Simulation summary

When the band of the O-H stretch of hydrogen-bonded OH bonded to Hf and Si (one mode per cell) at the reacting site after the step O-Hf(C5H5)(OH)2* + H2O → O-Hf(OH)3* + CpH (earlier: HfCp(NMe2)3 binds at O-H and loses NMe2 as HNMe2, then H2O replaces the grafted group's NMe2 with OH, releasing HNMe2 (twice)) on hydroxylated (101) face of α-cristobalite SiO<sub>2</sub> with 4.9 OH nm⁻² present as single silanols (in-plane cell area of 1.6 nm²) is calculated with PBEsol (remark: not checked against measurements; the product may have lower forms; rough, from few k-points), the integrated IR absorption intensity per cell, summed over both in-plane polarisations is 310 km/mol.